PET-OMAD-S (machine-learned potential) run on cubic ordered ZnTe₀.₇₅Se₀.₂₅ in P-43m, cubic finished: volume per atom = 27 Å^3/atom